HfZrO₄ (#7), substitutional Rh impurity at the Hf site (Rh_{Hf}), net spin 1 μB at charge -2 and 0 μB at charge -3, in a metastable form at charge -2 by DD-r2SCAN => mass-weighted lattice relaxation ΔQ between the -2 and -3 charge states 3.14 amu^½ Å, maximum atomic displacement between charge states -2 and -3 0.43 Å